Simulation summary

1. Si, substitutional In atom paired with a lattice vacancy (In_Si–V_Si), charge -1, spin 1, about D3d symmetry, nucleus: Si with 3 Si at 2.35 to 2.39 Å and 1 In at 2.83 Å, with the most spin, mean of 6 alike: DD-PBE0 on HSE06 geometries net spin within the atom's Voronoi cell 0.181 electrons